Simulation summary

With PBEsol at r2SCAN's lattice, we obtain for antisite As on the Ga sublattice neighboring substitutional C on the As site in cubic gallium arsenide (-1 charge state, C_3v configuration) (remark: the cell may be too small) a mean distance from C to 3 Ga neighbours (for the defect's C, 64-site cell, one k-point) of 2.052 Å.